Computed values

At the r2SCAN meta-GGA level, InGaZnO4:Pb (R3m, 11.1% substitution on the In site, [Pb] = 1.4×10²¹ cm⁻³) (ordered uncharged dopants in a crystal with separate gallium and zinc layers, r2SCAN-optimized lattice of the undoped material, spin-orbit effects ignored) (remark: not checked against measurements; its carriers are neither clearly free nor bound) shows a mean energy of the minority-spin Pb s level in the conduction band (above the valence band edge) of 1.93 eV, a bottom of the minority-spin Pb s level in the conduction band (above the valence band edge) of 1.76 eV, a top of the minority-spin Pb s level in the conduction band (above the valence band edge) of 2.04 eV, a filling of the minority-spin Pb s level in the conduction band of 0.0 % and a share on Pb of the minority-spin Pb s level in the conduction band of 32 %.